Simulation summary

compound	case	theory	remark	¹⁷O quadrupolar coupling constant C_Q [MHz]
low-density a-InGaZnO$_4$ (ρ = 5.24 g/cm³)	O atom (bonded to 3 In and 1 Ga; 2.76 Å from the defect) at an O vacancy holding two H (charge +2; as one H on metal and a hydroxyl; the missing O was bonded to 2 Ga and 1 Zn; nearest metals Ga at 1.9 Å, Ga at 1.9 Å, Zn at 2.6 Å, In at 3.6 Å and Ga at 3.8 Å)	LAK on r²SCAN geometries	such values missed their lab check; a learned potential made the glass	-2.36